Calculated properties

With r2SCAN+rVV10, we obtain for the reaction SiCl4(g) → SiCl3* + Cl* (dissociative adsorption; SiCl3 goes to the C atom and Cl to the Si atom) at two bonded surface atoms (bare Si and bare C) on otherwise H-covered 4H-SiC(11-20) (surface supercell of 1.07 nm²) a Si-C distance at the transition state (a bond that the reaction forms) of 3.08 Å, a Cl-Si distance at the transition state (a bond that the reaction forms) of 2.32 Å, a Si-Cl distance at the transition state (a bond that the reaction breaks) of 2.21 Å and a lower bound on the transition state's imaginary frequency of 108 cm-1.